Calculated properties

1. rutile cell of 8 TiO2 formula units with 2 Ti replaced with Ga and 1 O atom removed, coherent (101) epitaxy on MoO2, most stable of the configurations tested, P1, ideal rutile setting, single-domain state at 0 K, strain held fixed: LDA (remark: the same calculation in r2SCAN+rVV10 missed its lab check; for one orientation of the dopants; r2SCAN+rVV10 missed a lab check of how strain shifts anatase's soft mode; undoped rutile TiO2 comes out much too soft) polarization induced by 1 MV/cm (normal to the film, in the softer sense) 4.58 μC/cm², energy density stored at 1 MV/cm (normal to the film, in the softer sense) 2.31 J/cm³
2. rutile TiO2 with 2 Sc for Ti and 1 O vacancy in 8 formula units, lowest arrangement found, (101) film clamped to the lattice of IrO2, space group P1, the ideal rutile cell's axes, single domain at 0 K and fixed strain: r²SCAN+rVV10 with PBEsol's Born charges and ε∞ (remark: this method missed its lab check; r2SCAN+rVV10 missed a lab check of how strain shifts anatase's soft mode; undoped rutile TiO2 comes out much too soft) polarization induced by 1 MV/cm (normal to the film, in the softer sense) 3.68 μC/cm², energy density stored at 1 MV/cm (normal to the film, in the softer sense) 1.84 J/cm³
3. perovskite SrTiO3 with 1 Ba for Sr in 4 formula units, (001) film clamped to the lattice of SrVO3, space group Cmm2, pseudocubic axes a ≤ b, single domain at 0 K and fixed strain: r²SCAN+rVV10 with PBEsol's Born charges and ε∞ (remark: this method missed its lab check; for one orientation of the dopants; the cell is polar, so this may be a frozen ferroelectric's response; r2SCAN+rVV10 missed a lab check of how strain shifts anatase's soft mode; omits the quantum motion that keeps real SrTiO3 non-polar) polarization induced by 1 MV/cm (normal to the film, in the softer sense) 3.32 μC/cm², energy density stored at 1 MV/cm (normal to the film, in the softer sense) 1.65 J/cm³
4. SrTiO3 perovskite, -3% biaxially strained (001) film, I4cm structure, pseudo-cubic axes a ≤ b, single-domain fixed-strain response at 0 K: PBEsol (remark: the same calculation in r2SCAN+rVV10 missed its lab check; the cell is polar, so this may be a frozen ferroelectric's response; r2SCAN+rVV10 missed a lab check of how strain shifts anatase's soft mode; omits the quantum motion that keeps real SrTiO3 non-polar) polarization induced by 1 MV/cm (normal to the film, in the softer sense) 3.36 μC/cm², energy density stored at 1 MV/cm (normal to the film, in the softer sense) 1.71 J/cm³
5. rutile-structured TiO2 with Ti-site Si substitution (1 in 8 f.u.), monodomain P1 phase at 0 K, epitaxially strained in the (101) plane to match MoO2, ideal rutile parent axes, fixed-strain conditions: PBEsol (remark: the same calculation in r2SCAN+rVV10 missed its lab check; the cell is polar, so this may be a frozen ferroelectric's response; r2SCAN+rVV10 missed a lab check of how strain shifts anatase's soft mode; undoped rutile TiO2 comes out much too soft) polarization induced by 1 MV/cm (normal to the film, in the softer sense) 5.30 μC/cm², energy density stored at 1 MV/cm (normal to the film, in the softer sense) 2.64 J/cm³
6. rutile TiO2 with 1 Ge for Ti in 8 formula units, (110) film clamped to the lattice of IrO2, space group Cm, the ideal rutile cell's axes a ≤ b, single domain at 0 K and fixed strain: LDA (remark: the same calculation in r2SCAN+rVV10 missed its lab check; for one orientation of the dopants; seems to include a switch that may be irreversible; the cell is polar, so this may be a frozen ferroelectric's response; r2SCAN+rVV10 missed a lab check of how strain shifts anatase's soft mode; undoped rutile TiO2 comes out much too soft) polarization induced by 1 MV/cm (normal to the film, in the softer sense) 21.52 μC/cm², energy density stored at 1 MV/cm (normal to the film, in the softer sense) 4.78 J/cm³
7. perovskite (SrTiO3)_4 containing 1 substitutional Ba at Sr positions, (110) film at 0% biaxial strain, space group Pm, pseudocubic axes a ≤ b, single domain at 0 K and fixed strain: LDA (remark: the same calculation in r2SCAN+rVV10 missed its lab check; for one orientation of the dopants; seems to include a switch that may be irreversible; the cell is polar, so this may be a frozen ferroelectric's response; its symmetry isn't settled; r2SCAN+rVV10 missed a lab check of how strain shifts anatase's soft mode; omits the quantum motion that keeps real SrTiO3 non-polar) polarization induced by 1 MV/cm (normal to the film, in the softer sense) 37.99 μC/cm², energy density stored at 1 MV/cm (normal to the film, in the softer sense) 4.74 J/cm³
8. rutile cell of 8 TiO2 formula units with 2 Ti replaced with Al and 1 O atom removed, lowest arrangement found, (101) film at 0% biaxial strain, space group Cm, the ideal rutile cell's axes, single domain at 0 K and fixed strain: LDA (remark: the same calculation in r2SCAN+rVV10 missed its lab check; r2SCAN+rVV10 missed a lab check of how strain shifts anatase's soft mode; undoped rutile TiO2 comes out much too soft) polarization induced by 1 MV/cm (normal to the film, in the softer sense) 5.13 μC/cm², energy density stored at 1 MV/cm (normal to the film, in the softer sense) 2.56 J/cm³